[r²SCAN] Sc10Ge3As3 (space group P-62m): DOS near E_F (about ±0.4 eV) = 0.670 states/eV per atom
[r²SCAN] Nb2MoZn (space group P4/mmm), Hf at the Nb position, 1 out of 16: DOS near E_F (about ±0.4 eV) = 0.529 states/eV per atom
[GGA-PBEsol] Pd5AgSi (space group P4/mmm), Cd at the Ag position, 1 out of 4: DOS near E_F (about ±0.4 eV) = 0.544 states/eV per atom
[rev-vdW-DF2] Ca5Ga2Al (space group Fmmm), neutral vacancy on the Ca sublattice (8-fold site), 32-atom supercell: DOS near E_F (about ±0.4 eV) = 0.879 states/eV per atom
[r²SCAN] PdNi7 (space group R-3m): DOS near E_F (about ±0.4 eV) = 1.194 states/eV per atom, spin polarisation in the vicinity of the Fermi level = -74.58 %, maximum spin magnetic moment on a single atom = 0.787 Bohr magnetons
[r2SCAN-L] HfIrNi (space group P21/m): DOS near E_F (about ±0.4 eV) = 0.708 states/eV per atom
[HSE] IrCu2Al3 (space group P4/mmm), neutral Al-on-Ir antisite, 24-atom cell: DOS near E_F (about ±0.4 eV) = 0.221 states/eV per atom
[MS-PBEl] Ta3W4N7 (space group P-6m2): DOS near E_F (about ±0.4 eV) = 0.404 states/eV per atom
[optB86b-vdW] Cu3Au-type Ni3Sn, Lu at the Sn position, 1 out of 8: DOS near E_F (about ±0.4 eV) = 0.885 states/eV per atom
[HSE] Sc2Rh5ZnB2 (space group P4/mbm), neutral B antisite on the Zn site, 40-atom supercell: DOS near E_F (about ±0.4 eV) = 0.273 states/eV per atom
[r²SCAN] VPd9Al2 (space group P4/mmm), In at the Pd position (site 1 of 4), 1 out of 36: DOS near E_F (about ±0.4 eV) = 0.612 states/eV per atom, spin polarisation in the vicinity of the Fermi level = 21.97 %, total spin magnetic moment of the cell = 5.036 Bohr magnetons, maximum spin magnetic moment on a single atom = 1.603 Bohr magnetons
[HSE] Pd3AgZn (space group C2/m), neutral Ag antisite on the Zn site, 30-atom supercell: DOS near E_F (about ±0.4 eV) = 0.246 states/eV per atom
[r²SCAN] TaSn3S4Se4 (space group P2/m), Br substituting for Se (next to 3 Sn), 1 in 8: DOS near E_F (about ±0.4 eV) = 0.269 states/eV per atom
[r2SCAN+SOC] A15 niobium stannide (space group Pm-3n), Ta at the Nb position, 1 out of 24 (remark: doubtful: the cells may differ in a second way, such as a distortion that only some of them made, so their differences needn't come from the stated change): DOS near E_F (about ±0.4 eV) = 1.070 states/eV per atom
[HSE] Cu4TlS3 (space group P4/mmm), neutral interstitial Cu, 32-atom supercell: DOS near E_F (about ±0.4 eV) = 0.314 states/eV per atom
[HSE06+D3(BJ)] Hf3S3Se2Te (space group P3m1) (remark: doubtful): DOS near E_F (about ±0.4 eV) = 0.123 states/eV per atom
[optPBE-vdW] Hf4Pd2Ag5Au (space group I4mm): DOS near E_F (about ±0.4 eV) = 0.436 states/eV per atom, formation energy referenced to the P4mm phases of Hf2PdAu3 and Hf2PdAg3 = -3.379 meV/atom
[DFT-LDA] 1T-VS2 (space group P-3m1), C substituting for S, 1 in 18: DOS near E_F (about ±0.4 eV) = 0.651 states/eV per atom, total spin magnetic moment of the cell = 0.000 Bohr magnetons, maximum spin magnetic moment on a single atom = 0.000 Bohr magnetons
[HSE12] D022 NbAl3 (space group I4/mmm): DOS near E_F (about ±0.4 eV) = 0.105 states/eV per atom
[r2SCAN+D3(BJ)] Pt3ZrTeSe7 (space group P3m1), neutral Te antisite on the Se site (site 6 of 7), 36-atom supercell: DOS near E_F (about ±0.4 eV) = 0.226 states/eV per atom
[DFT-LDA] Sc3In5 (space group Cmmm), neutral vacancy on the In sublattice (site 2 of 3), 32-atom supercell: DOS near E_F (about ±0.4 eV) = 0.704 states/eV per atom
[TM] RuPt4NiGe4 (space group Amm2), neutral Ge vacancy (next to 2 Ni, 4 Pt and 2 Ru), 30-atom cell: DOS near E_F (about ±0.4 eV) = 0.461 states/eV per atom
[HSE] Co5Ga (space group C2/m): DOS near E_F (about ±0.4 eV) = 0.288 states/eV per atom, spin polarisation in the vicinity of the Fermi level = -20.07 %, maximum spin magnetic moment on a single atom = 2.185 Bohr magnetons
[r²SCAN] HfZr9Ga6O2 (space group P1), far pair: DOS near E_F (about ±0.4 eV) = 0.541 states/eV per atom, pair interaction energy E_int (negative values indicate attraction) = -0.181 eV
[r2SCAN-L] HfZrCS (space group P-3m1), neutral C interstitial, 32-atom cell: DOS near E_F (about ±0.4 eV) = 0.254 states/eV per atom
[HSE] Ti2In5 (space group P4/mbm), Tl substituting for In (site 1 of 2), 1 in 20: DOS near E_F (about ±0.4 eV) = 0.493 states/eV per atom
[GGA-PBEsol] Ti2NAs (space group P63/mmc): DOS near E_F (about ±0.4 eV) = 0.393 states/eV per atom
[GAM] Nb2Mo3 (space group R-3m): DOS near E_F (about ±0.4 eV) = 0.572 states/eV per atom
[r²SCAN] NiPS (space group Pca21), neutral S antisite on the P site, 24-atom supercell: DOS near E_F (about ±0.4 eV) = 0.580 states/eV per atom
[AM05] Pt4Cu3Al (space group C2/m), Au at the Pt position, 1 out of 16: DOS near E_F (about ±0.4 eV) = 0.408 states/eV per atom
[HSE] ordered Ba0.75Sr0.25 (space group P-6m2), Lu at the Ba position (next to 12 Ba), 1 out of 27: DOS near E_F (about ±0.4 eV) = 1.477 states/eV per atom
[AM05+SOC] L1₂-ordered Pt3Ag, Fe at the Ag position, 1 out of 8: DOS near E_F (about ±0.4 eV) = 0.961 states/eV per atom, total spin magnetic moment of the cell = 4.15 Bohr magnetons, maximum spin magnetic moment on a single atom = 3.190 Bohr magnetons, magnitude of the largest atomic orbital magnetic moment = 0.029 Bohr magnetons